crystal	case	method	remark	¹⁷O quadrupolar coupling constant C_Q [MHz]	quadrupole asymmetry parameter η
InGaZnO$_4$ (amorphous, low density, 5.24 g/cm³)	O atom (bonded to 2 In and 2 Zn at 1.96 to 2.21 Å), quenched structure 2, no defects	r2SCAN meta-GGA	such values missed their lab check; a learned potential made the glass	-1.82	0.85